DFT results

r2SCAN ΔSCF on r2SCAN+rVV10 geometries gives a surface Zr atom (bonded to 6 O, and to O of the adsorbate; 1.3 Å below the adsorbate-free surface's top heavy atom; one of 2 alike) beside reacted acetic acid (split into C2H3O2 (on Zr) and H (on O)) on bare monoclinic ZrO2(-111) (coverage 0.75 per nm²) (remark: its lab check passed, but had no case like this; its calibration, in a metal, may not carry over; other products may be lower; less sure for a transition metal in a compound) a core-level Zr 3d5/2 binding energy (from the vacuum level of the adsorbate-free surface, calibrated to one measured line) of 186.82 eV.